Compound, Symmetry, Case, Method, Result, measured
ordered Ge0.5Si2.5N4, "Pm, monoclinic", -0.8% biaxial strain in the (001) plane, DFT-PBEsol, lattice constant a 7.616 Å; lattice constant b 2.916 Å; lattice constant c 7.721 Å; density 3.615 g/cm³; mean distance to the nearest neighbour 1.737 Å; shortest distance from Si to its first shell of neighbours 1.720 Å, -
TmMn2GeC, Cmcm, -, DFT-PBE, lattice constant a 3.684 Å; lattice constant b 10.69 Å; lattice constant c 7.116 Å, -
Mo6BC3, Amm2, -, DFT-r2SCAN, lattice constant a 2.980 Å; lattice constant b 8.726 Å; lattice constant c 8.538 Å; density 9.311 g/cm³; mean distance to the nearest neighbour 2.262 Å, -
β-NiZn, "Pm-3m, cubic", -, DFT-PBE, lattice constant a 2.887 Å; density 8.564 g/cm³; mean distance to the nearest neighbour 2.500 Å; shortest distance from Ni to its first shell of neighbours 2.500 Å; longest distance from Ni to its first shell of neighbours 2.500 Å, "a = 2.914 Å (β, CsCl type, high-temperature phase)"